First-principles data

When Tl_Si at the ISF on the (111) plane in cubic SiC (F-43m, #216) (charge -1, relative to its site in the bulk on the polar fault's lower-energy side) is calculated with PBEsol on rescaled r²SCAN geometries (VASP) (remark: not checked against measurements; uncertain by about 0.01 eV from the potential step across the fault), the E_site at d = 0.3 Å from the fault center (cation-face side, hexagonal layer) is 0.120 eV and the site energy at 2.2 Å from the fault center toward the anion face (hexagonal stacking) is -0.022 eV. We ran PBEsol on rescaled r²SCAN geometries (VASP) on Si on Ge's site at the coherent twin boundary on (111) in Ge (Fd-3m) (charge 0, relative to its site in the bulk) (remark: not checked against measurements) and found that its site energy ΔE in a hexagonal (ABA) stacking environment, 1.2 Å from the central plane of the planar defect is 0.009 eV and its E_site at d = 2.1 Å from the fault center (cubic layer) is -0.007 eV.